- TiBe2Ge (titanium beryllium germanide) (I4/mmm, No. 139): DFT (r2SCAN) bulk elastic modulus 126 GPa
- double perovskite Ca2ZnWO6: DFT (r2SCAN) bulk elastic modulus 156 GPa
- La-Ni-Zn compound LaNiZn (P-62m, No. 189): DFT-PBE bulk elastic modulus 70 GPa
- Lu3GaC (lutetium gallium carbide) (Pm-3m, No. 221): DFT (r2SCAN) bulk elastic modulus 95 GPa
- Th-Pa-Ru compound Th4Pa3Ru3 (P63mc, No. 186): DFT (r2SCAN) bulk elastic modulus 90 GPa
- CrReB (Ima2): DFT (r2SCAN) bulk elastic modulus 285 GPa
- Tl3TmTeSe5 (Cm): r2SCAN+rVV10 bulk elastic modulus 33 GPa
- Mo-Cr compound MoCr (Pm-3m, No. 221): DFT-PBE bulk elastic modulus 257 GPa
- MgV(BO3)2 (R-3, No. 148): r2SCAN+U bulk elastic modulus 162 GPa
- Fe-Co compound FeCo3 (Fm-3m, No. 225): DFT (r2SCAN) bulk elastic modulus 204 GPa
- Sr2ScAlO5 (strontium scandium aluminum oxide) (Ima2, No. 46): DFT (r2SCAN) bulk elastic modulus 121 GPa
- Eu2CuBe3Ge4 (P-4m2): DFT (r2SCAN) bulk elastic modulus 83 GPa